Computed values

Calculations on Zr₂Cu₂Zn₁₅ (R-3m) with r²SCAN yield an enthalpy of formation of -0.2 eV/atom.
With r2SCAN+U, we obtain for RbMnGaF6 (P312) an enthalpy of formation of -3.0 eV/atom.
With r²SCAN, we obtain for IrPd₅Al₆ (Immm) an enthalpy of formation of -0.9 eV/atom.
With r²SCAN, we obtain for LiRaLaTeO6 (F-43m) an enthalpy of formation of -2.4 eV/atom.
With r²SCAN, we obtain for Cs₃Cu₅O₄ (P2₁/c) an enthalpy of formation of -1.0 eV/atom.
With r²SCAN, we obtain for NaOsO₄ (I4₁/a) an enthalpy of formation of -1.4 eV/atom.
Calculations on AgCu2RuF8 (P-1) with r²SCAN yield an enthalpy of formation of -1.7 eV/atom.
With r²SCAN, we obtain for Er₃Cu₄Sn₄ (C2/m) an enthalpy of formation of -0.5 eV/atom.
With r2SCAN+U, we obtain for Rb₂Cu₃NiF₁₂ (C2) an enthalpy of formation of -2.1 eV/atom.
With r²SCAN, we obtain for SrAlSn₃ (C2/m) an enthalpy of formation of -0.2 eV/atom.
With r²SCAN, we obtain for LiLu(CN₂)₂ (Pbcn) an enthalpy of formation of -0.9 eV/atom.
With r2SCAN+rVV10, we obtain for Tl3Ce3SnS8 (R-3m) an enthalpy of formation of -1.4 eV/atom.
With r²SCAN, we obtain for Na₆Cl₅F (C2/m) an enthalpy of formation of -2.2 eV/atom.
With r2SCAN+U, we obtain for KFeTi₂O₆ (C2/c) an enthalpy of formation of -2.7 eV/atom.
Calculations on LaMn2Al3 (P6/mmm) with r²SCAN yield an enthalpy of formation of -0.4 eV/atom.
With r2SCAN+rVV10, we obtain for C₁₄H₁₀O₂N₄ (P-1) an enthalpy of formation of 0.0 eV/atom.
With r²SCAN, we obtain for TmNi₄Cd (F-43m) an enthalpy of formation of -0.4 eV/atom.
Calculations on ZrTiSi4 (Amm2) with r²SCAN yield an enthalpy of formation of -0.6 eV/atom.
Calculations on Ca3PdPt2 (Cmmm) with r²SCAN yield an enthalpy of formation of -0.8 eV/atom.
Calculations on LiSnO(AsO4) (C2/c) with r²SCAN yield an enthalpy of formation of -1.8 eV/atom.
With r2SCAN+rVV10, we obtain for Rb₂KAs₂Cl₉ (P321) an enthalpy of formation of -1.5 eV/atom.
Calculations on Ba₂MgAg₃As₄ (P-4m2) with r²SCAN yield an enthalpy of formation of -0.7 eV/atom.
With r²SCAN, we obtain for CsNaSi₂O₅ (Pna2₁) an enthalpy of formation of -2.7 eV/atom.
Calculations on LaPd5 (P6/mmm) with r²SCAN yield an enthalpy of formation of -0.6 eV/atom.